First-principles data

- HfSeTe, Sb substitutional on Se in a sheet, Sb doping level: 25%: RPBE (remark: doubtful) WF 5.21 eV
- rhombohedral YCl (yttrium monochloride) (R-3m), 2D sheet, 3-layer-thick film: LDA WF 5.03 eV
- ZrSiC2 (R3m), (11-20) surface, 4.9 Å film: PBE WF 3.23 eV
- MoSeS, sheet: r2SCAN WF 5.59 eV